DFT results

Sc3Hf4N8 (C2/m) | DFT (r2SCAN) | magnetic moment: 0.00 μ_B/atom
Mg4Te3Br2 (I-4m2) | r2SCAN+rVV10 | magnetic moment: 0.00 μ_B/atom
K2AgAu2 (Immm) | r2SCAN+rVV10 | magnetic moment: 0.00 μ_B/atom
Ba4BiZr2SbO12 (R3) | DFT (r2SCAN) | magnetic moment: 0.00 μ_B/atom
CsCuWO4 (F-43m) | r2SCAN+U | magnetic moment: 0.00 μ_B/atom
HgGeF6 (R-3) | DFT (r2SCAN) | magnetic moment: 0.00 μ_B/atom
CsGaTe2 (P41212) | r2SCAN+rVV10 | magnetic moment: 0.00 μ_B/atom
Ca11Fe2N10 (Cm) | DFT (r2SCAN) (remark: the magnetic order is undecided) | magnetic moment: 0.00 μ_B/atom
FeCoNi2 (P4/mmm) | DFT (r2SCAN) | magnetic moment: 0.37 μ_B/atom
Sc4As4S3 (P-3m1) | DFT (r2SCAN) | magnetic moment: 0.00 μ_B/atom
AuZn2AlPo4 (I-42m) | r2SCAN+rVV10 | magnetic moment: 0.00 μ_B/atom
GaHf2TaO8 (I-42m) | DFT (r2SCAN) | magnetic moment: 0.00 μ_B/atom
Au (P-3) | DFT (r2SCAN) | magnetic moment: 0.00 μ_B/atom
CuIn2PS2 (I-4m2) | DFT (r2SCAN) | magnetic moment: 0.00 μ_B/atom
VRu3 (Pm-3m) | DFT-PBEsol | magnetic moment: 0.00 μ_B/atom
NiCr2O7 (P21/c) | r2SCAN+U | magnetic moment: 0.00 μ_B/atom